First-principles data

GFN1-xTB (tight binding) predicts that 1T-NbSe2 (space group P-3m1) has a DOS near EF (about ±0.4 eV) of 1.033 states/eV per atom.

r2SCAN+SOC gives neutral antisite palladium on the zinc sublattice (Pd(Zn)) in AlZnPdBa (space group R3m) (32 atoms/cell) a DOS near EF (about ±0.4 eV) of 0.610 states/eV per atom.